Computed values

AM05 gives tetragonal Cs4I12PbSn3 in I4/m, No. 87 (remark: doubtful: it includes the strain energy of another functional's geometry) a mixing energy relative to CsSnI3 and CsPbI3 in the P4/mbm structure of 0.626 meV per atom.